DFT results

Mg substituting for Rh at the Σ3 (111)[1-10] symmetric tilt grain boundary in CsCl-type RhAl, one solute atom per 0.61 nm² / RPBE (remark: not checked against measurements; the solute relaxes over 1 Å off that site) / minimum segregation energy over all sites, relative to a substitutional site in bulk RhAl (negative if bound) -1.33 eV